DFT results

Within r2SCAN meta-GGA, an O atom (bonded to 1 In, 1 Ga and 2 Zn at 1.92 to 2.13 Å) in amorphous form of InGaZnO4 (undefected host, quenched structure no. 7) (remark: such values missed their lab check; a learned potential made the glass) is found to have an electric quadrupole coupling constant C_Q of the O-17 nucleus of 1.77 MHz and a quadrupole asymmetry parameter η of 0.67.
Within LAK on r2SCAN geometries, an O atom (bonded to 3 Ga at 1.83 to 1.98 Å) in amorphous In-Ga-Zn oxide (In:Ga:Zn = 1:4:1) (defect-free, quenched sample 1) (remark: such values missed their lab check; a learned potential made the glass) is found to have an electric quadrupole coupling constant C_Q of the O-17 nucleus of 4.59 MHz.